First-principles data

crystal & space group & system & method & remark & result \\
\hline
4H-carborundum & - & vacancy–F complex (v_C–F_C), on the quasi-cubic site of C and the quasi-cubic site of C, net spin 0 μB at charge +3 and 1 μB at charge +2, in a metastable form at charge +3 & HSE06 & from an extrapolated curve; such barriers missed their lab check, and real ones can be far lower & classical electron capture barrier at charge +3 from the configuration coordinate diagram 1.15 eV \\
alpha-aluminum(III) oxide & No. 167 & Ge dopant on an Al site (Ge_Al), net spin 1 μB at charge -2 and 0 μB at charge -3 & r²SCAN & one charge is never the lowest (negative U); such barriers missed their lab check, and real ones can be far lower & classical electron capture barrier at charge -2 from the configuration coordinate diagram 0.41 eV; Marcus electron-capture barrier, q = -2 0.33 eV \\
HfZrO4 & Pc & Sr on Hf's site, net spin 2 μB at charge +2 and 1 μB at charge +1 & HISS & the same atoms are lower as another defect; from an extrapolated curve; such barriers missed their lab check, and real ones can be far lower & classical electron capture barrier at charge +2 from the configuration coordinate diagram 2.49 eV \\
diamond-cubic Ge & Fd-3m & C on Ge's site next to N on Ge's site, net spin 1 μB at charge 0 and 0 μB at charge -1 & HSE06 & such barriers missed their lab check, and real ones can be far lower & classical electron capture barrier at charge 0 from the configuration coordinate diagram 0.33 eV; Marcus electron-capture barrier, q = 0 0.21 eV; Marcus barrier height for hole trapping at the defect with charge -1 0.11 eV \\
wurtzite AlN & P63mc & Au on Al's site, net spin 1 μB at charge -1 and 0 μB at charge -2 & HSE06 & the carrier changes its orbital on the way; such barriers missed their lab check, and real ones can be far lower & classical electron capture barrier at charge -1 from the configuration coordinate diagram 1.85 eV; Marcus electron-capture barrier, q = -1 1.72 eV; Marcus barrier height for hole trapping at the defect with charge -2 1.54 eV \\
β-trisilicon tetranitride & - & vacancy–Ti complex (v_N–Ti_Si), on the N site with 3 Si neighbours at a mean 1.73 Å, net spin 0 μB at charge +1 and 1 μB at charge 0 & r²SCAN & such barriers missed their lab check, and real ones can be far lower & height of the crossing point above the initial-state minimum in the configuration coordinate diagram, hole capture at q = 0 0.12 eV; Marcus barrier height for hole trapping at the defect with charge 0 0.11 eV \\
monoclinic hafnium(IV) oxide & No. 14 & vacancy–Ti complex (v_O–Ti_Hf), on the O site with 3 Hf neighbours at a mean 2.08 Å, net spin 1 μB at charge +1 and 2 μB at charge 0 & r²SCAN & the spin is unsure; from an extrapolated curve; such barriers missed their lab check, and real ones can be far lower & classical electron capture barrier at charge +1 from the configuration coordinate diagram 0.03 eV \\
zircon (ZrSiO4) & - & missing Zr atom (v_Zr), net spin 0 μB at charge 0 and 1 μB at charge -1, in a metastable form at charge -1 & HISS & a lower electronic state was found; one charge is never the lowest (negative U); the carrier changes its orbital on the way; one vibration describes it poorly; from an extrapolated curve; such barriers missed their lab check, and real ones can be far lower & classical electron capture barrier at charge 0 from the configuration coordinate diagram 0.01 eV \\
anatase TiO2 & I41/amd & Mg on Ti's site, net spin 1 μB at charge +1 and 0 μB at charge 0 & r²SCAN & the same atoms are lower as another defect; the host also self-traps holes; from an extrapolated curve; such barriers missed their lab check, and real ones can be far lower & height of the crossing point above the initial-state minimum in the configuration coordinate diagram, hole capture at q = 0 0.17 eV; Marcus barrier height for hole trapping at the defect with charge 0 0.20 eV \\
wurtzite zinc monoxide & - & vacancy–F complex (v_Zn–F_O), net spin 1 μB at charge 0 and 0 μB at charge -1 & DD-r²SCAN & the carrier changes its orbital on the way; from an extrapolated curve; such barriers missed their lab check, and real ones can be far lower & height of the crossing point above the initial-state minimum in the configuration coordinate diagram, hole capture at q = -1 0.09 eV \\
bixbyite diindium trioxide & No. 206 & Re dopant on an In site (Re_In), on the In site with 6 O neighbours at a mean 2.18 Å, net spin 2 μB at charge +2 and 3 μB at charge +1, in a metastable form at charge +2 & HSE06 & the host also self-traps holes; from an extrapolated curve; such barriers missed their lab check, and real ones can be far lower & height of the crossing point above the initial-state minimum in the configuration coordinate diagram, hole capture at q = +1 0.26 eV \\
indium gallium zinc oxide & No. 10 & Li–F complex (Li_Zn–F_O), with its cations ordered, on the O site with 3 In + 1 Zn neighbours at a mean 2.12 Å, net spin 2 μB at charge +2 and 1 μB at charge +1 & DD-r²SCAN & from an extrapolated curve; such barriers missed their lab check, and real ones can be far lower & classical electron capture barrier at charge +2 from the configuration coordinate diagram 0.84 eV; Marcus electron-capture barrier, q = +2 1.14 eV; height of the crossing point above the initial-state minimum in the configuration coordinate diagram, hole capture at q = +1 0.08 eV; Marcus barrier height for hole trapping at the defect with charge +1 0.09 eV \\